First-principles data

Within r²SCAN ΔSCF on r²SCAN+rVV10 geometries, a surface Hf atom (bonded to 7 O; 3.3 Å below the surface's top heavy atom; one of 2 alike) of a-HfO2 functionalized with OH at 6.7 groups/nm² (remark: its lab check passed, but had no case like this; one small patch, and a learned potential made the glass; less sure for a transition metal in a compound) is found to have a Hf 4f7/2 binding energy shift relative to the substrate peak of 0.21 eV, an initial-state part of BE(Hf 4f7/2) − BE(substrate Hf 4f7/2) of 0.14 eV and a relaxation contribution to the Hf 4f7/2 chemical shift with respect to the substrate peak of 0.07 eV.